Q: What does mBEEF give for Mg2Y3Tl (P-3m1)?
A: The volume is 27 A^3/atom.

Task: estimate the PET-OMat-S (machine-learned potential) result for Ba2GeTe3 (P-3m1).
Answer: volume 39 A^3/atom